DFT results

ZnSiF6 [R-3] by r²SCAN => energy above hull 0.0 meV/atom, cohesive energy 4.54 eV/atom, density 3.90 g/cm³